Simulation summary

NiCr2O4 in I41/amd, Al substituting for Ni, 1 in 4 by r²SCAN (remark: doubtful: it includes the strain energy of another functional's geometry) -> energy of substitution -6.38 eV
Li$_{5}$Tl$_{2}$ intermetallic in No. 166, indium replacing thallium, 1/8 substitution by GGA-PBEsol -> energy of substitution -0.06 eV
ruthenium copper oxide (Ru$_{4}$Cu$_{3}$O$_{12}$) in No. 204, phosphorus replacing oxygen, 1/24 substitution by MACE-MPA-0 (machine-learned potential) -> energy of substitution 1.52 eV
Na$_{2}$MgAlF$_{7}$ weberite, sulfur replacing fluorine (next to 1 Al), 1/28 substitution by HSE06 -> energy of substitution 6.01 eV
Hg2Zn3Se3Te2 in Cm, Fe substituting for Zn (site 1 of 3), 1 in 9 by GGA-PBEsol -> energy of substitution 1.65 eV
GaAlAsSb in No. 156, bismuth replacing antimony (next to 4 Ga), 1/9 substitution by r²SCAN -> energy of substitution 0.58 eV
calcium nickel nitride (CaNiN) in No. 131, cobalt replacing nickel, 1/8 substitution by PET-OMat-S (machine-learned potential) -> energy of substitution 0.19 eV
barium strontium tin oxide (BaSrSnO$_{4}$) in No. 63, lanthanum replacing strontium, 1/6 substitution by GGA-PBEsol -> energy of substitution -0.08 eV
calcium tantalum oxide (Ca$_{2}$Ta$_{2}$O$_{7}$) in No. 12, niobium replacing tantalum, 1/6 substitution by r2SCAN+rVV10 -> energy of substitution 0.52 eV
Ir2Si in Pnma, Co substituting for Si, 1 in 8 by r2SCAN+rVV10 (remark: doubtful: it includes the strain energy of another functional's geometry) -> energy of substitution 2.16 eV
MoCoGa intermetallic in No. 216, rhenium replacing molybdenum, 1/8 substitution by HSE06 (remark: doubtful: it includes the strain energy of another functional's geometry) -> energy of substitution 1.03 eV
tantalum iron arsenide (TaFeAs) in No. 62, molybdenum replacing tantalum, 1/8 substitution by HSE06 -> energy of substitution 1.05 eV
SrZn11 in I41/amd, Au substituting for Zn (site 1 of 3), 1 in 22 by N12 (remark: doubtful: it includes the strain energy of another functional's geometry) -> energy of substitution -0.57 eV
TiNb$_{3}$C$_{2}$N$_{2}$ in No. 160, oxygen replacing carbon (next to 3 Nb and 3 Ti), 1/8 substitution by OFR2 (remark: doubtful: it includes the strain energy of another functional's geometry) -> energy of substitution -2.64 eV
AgCd2GaS4 in Pmn21, Au substituting for Ag, 1 in 4 by r2SCAN+rVV10 (remark: doubtful: it includes the strain energy of another functional's geometry) -> energy of substitution 0.72 eV
anti-CdI2-type Ta$_{2}$C, nickel replacing tantalum, 1/18 substitution by GGA-PBEsol -> energy of substitution 2.57 eV
Sb$_{2}$Se$_{2}$Te in No. 166, sulfur replacing selenium, 1/14 substitution by r²SCAN (remark: doubtful: it includes the strain energy of another functional's geometry) -> energy of substitution 0.12 eV
indium gallium phosphide (In$_{2}$GaP$_{3}$) in No. 146, silicon replacing indium (site 2 of 2), 1/16 substitution by HSE06 (remark: doubtful) -> energy of substitution 1.39 eV
stannite-type Cu$_{2}$HgSnSe$_{4}$, bismuth replacing tin, 1/5 substitution by r2SCAN+SOC (remark: doubtful: it includes the strain energy of another functional's geometry) -> energy of substitution 1.08 eV
paraelectric BaAl$_{2}$O$_{4}$, scandium replacing aluminum, 1/12 substitution by r²SCAN -> energy of substitution -0.02 eV
Be$_{2}$SnGeP$_{4}$ in No. 82, silicon replacing germanium, 1/4 substitution by r²SCAN -> energy of substitution -0.42 eV
Pt$_{2}$In$_{3}$ intermetallic in No. 164, palladium replacing indium (6-fold site), 1/18 substitution by r²SCAN (remark: doubtful: it includes the strain energy of another functional's geometry) -> energy of substitution 0.64 eV
HfZrIr4Zn2 in P4/mmm, Ta substituting for Zr, 1 in 4 by r²SCAN -> energy of substitution 0.72 eV
NiNb2S4Se2, Te substituting for S (next to 3 Nb) in a sheet, 1 in 12 by r²SCAN -> energy of substitution 0.98 eV
Nb$_{4}$Cu$_{3}$ intermetallic in No. 65, cobalt replacing copper, 1/12 substitution by SevenNet-0 (machine-learned potential) -> energy of substitution -0.17 eV
hafnium sulfide (HfS$_{3}$) in No. 11, copper replacing sulfur (site 1 of 3), 1/24 substitution by HSE06+D3(BJ) (remark: doubtful: it includes the strain energy of another functional's geometry) -> energy of substitution 1.46 eV
PtNi$_{3}$ intermetallic in No. 194, cobalt replacing nickel, 1/18 substitution by r²SCAN -> energy of substitution -0.03 eV
zirconium titanium niobium nitride (ZrTiNb$_{2}$N$_{4}$) in No. 156, oxygen replacing nitrogen (next to 3 Nb and 3 Ti), 1/16 substitution by HSE06 -> energy of substitution -1.47 eV
Zr$_{3}$SiO$_{8}$ in No. 121, sulfur replacing oxygen (4-fold site), 1/32 substitution by HSE06 -> energy of substitution 4.44 eV
YRhAu$_{2}$ intermetallic in No. 123, lutetium replacing yttrium, 1/8 substitution by GGA-PBEsol -> energy of substitution -0.11 eV
Chevrel-phase Mo$_{3}$Te$_{4}$, titanium replacing molybdenum, 1/12 substitution by AM05 (remark: doubtful: it includes the strain energy of another functional's geometry) -> energy of substitution -0.63 eV
neodymium tin oxide (Nd$_{2}$Sn$_{2}$O$_{7}$) in No. 227, sulfur replacing oxygen (next to 4 Nd), 1/28 substitution by MACE-MPA-0+D3(BJ) (machine-learned potential) -> energy of substitution 5.43 eV